crystal, symmetry, system, theory, remark, defect formation energy [eV]
NbWGeSi3, P4mm, "neutral W-on-Nb antisite, 24-atom cell, from the pure elements", MS-PBEl, doubtful: it includes the strain energy of another functional's geometry, 0.66
CdI3, C2, "neutral V_Cd defect, Cd-rich limit, 32-atom supercell", r²SCAN, -, 3.38
Y2HfIr3, P4/mmm, "neutral Hf_Y defect, pure-element reservoirs, 24-atom supercell", PET-OMat-S (machine-learned potential), -, -0.04
ZnAs2, I4122, "neutral Zn vacancy, 24-atom cell, As-rich", WC, -, 1.77
Ti3Ru2Cu, P4/mmm, "neutral Cu_Ti defect (next to 8 Ru), pure-element reservoirs, 24-atom supercell", PBEsol, -, 1.97
Ga6AlSb7, R3, "neutral Al_Ga defect (site 2 of 2), pure-element reservoirs, 28-atom supercell", PBEsol, -, 0.03
ThCr2Si2-type BaRu2As2, -, "neutral V_Ru defect, pure-element reservoirs, 25-atom supercell", r²SCAN, -, 1.16
ordered Cd0.5Hg0.5C2N2S2, P1, "neutral C_i defect, pure-element reservoirs, 28-atom supercell", LDA, doubtful: it includes the strain energy of another functional's geometry, 2.63
TaCu3, P4/mmm, "neutral V_Cu defect (8-fold site), Cu-rich limit, 32-atom supercell", PET-OMAD-S (machine-learned potential), -, 1.11
Zr4PdAg, P4/mmm, "neutral V_Zr defect (13-fold site), pure-element reservoirs, 24-atom supercell", PBEsol, -, 3.10
TaNb6MoC4, P3m1, "neutral Ta_Mo defect, pure-element reservoirs, 48-atom supercell", PET-MAD-S 1.6 (machine-learned potential), -, -0.91
TiPdAl, P63/mmc, "neutral V_Al defect, pure-element reservoirs, 36-atom supercell", N12, doubtful: it includes the strain energy of another functional's geometry, 2.23